Formula & System & Method & Ground-state Bader charge of In [e] & Change in In Bader charge relative to the perfect crystal [e] \\
\hline
zinc-blende InP & V_P-Mg_In, charge +2, atom: In with 3 P at 2.49 to 2.50 Å, 3.1 Å from the defect & r2SCAN & 0.76 & -0.06 \\